Calculated properties

Crystal; Symmetry; System; Theory; Remark; Highest phonon wavenumber at q = 0 (without LO–TO splitting) [1/cm]
Ga2TeSe; P3m1; -; MACE-MPA-0+D3(BJ) (machine-learned potential); without LO-TO splitting; 265
RbVCl3; P6_3/mmc; +1.5% (0001) biaxial strain; PBE; "doubtful: the run may have ended in a false, metastable or unconverged electronic or spin state; without LO-TO splitting"; 263
RhCo; P-6m2; biaxially strained by +2.4% in the (10-10) plane, cell otherwise fixed; SevenNet-l3i5 (machine-learned potential); without LO-TO splitting; 278
Al2AsN; P4/mmm; -; PBE+D3(BJ); without LO-TO splitting; 490